Calculations on calcite CaCO3 (R-3c, No. 167) with HSE06 yield a computed bandgap energy of 7.13 eV.